DFT results

Compound	Space group	experiment	Functional	Result
zincblende CdO	-	CdO (monteponite, Fm-3m): formation enthalpy -258.2 kJ/mol	r2SCAN+rVV10	formation enthalpy -1.18 eV/atom
ordered Cd0.25Zn0.75SiAs2	P1	-	HSE06	formation enthalpy -0.24 eV/atom
Ba3O2(O2)	I4/mmm	-	r2SCAN	cell volume per atom 19.3 Å^3/atom
Zr2MnRu	Fm-3m	-	r2SCAN	magnetic moment 0.56 μB/atom